r²SCAN+rVV10 run on RbZnPS₄ in #82 finished: cell volume per atom = 25.4 A^3/atom
r²SCAN+U run on Y₃Fe₂B₃O₁₂ in #230 finished: cell volume per atom = 9.7 A^3/atom
r2SCAN run on Cu₂ZrCl₆ in #148 finished: cell volume per atom = 23.7 A^3/atom
r²SCAN+rVV10 run on TlGdS₂ in #166 finished: cell volume per atom = 26.3 A^3/atom
r²SCAN+rVV10 run on Se15Br2Cl2 in C2 finished: cell volume per atom = 29.2 A^3/atom
PBE run on CsB₂F₇ in #5 finished: cell volume per atom = 19.0 A^3/atom
HSE06 run on LiSrBi in #189 finished: cell volume per atom = 29.8 A^3/atom
r2SCAN run on MgTiCo4B4 in P4/mmm finished: cell volume per atom = 9.5 A^3/atom